Calculated properties

Formula	Space group	Case	Method	Volume per atom [Å³ per atom]
HfZr₂PtAu₂Al₃	Amm2	-	OFR2	17.8
W2Ir3Co3	P-6m2	-	DFT-PBEsol	13.0
LaYMn₂Al₆	Fm-3m	-	DFT (LDA)	18.3
ScIn2SiS2	C2/c	at 1 GPa	PET-OMat-S (machine-learned potential)	22.0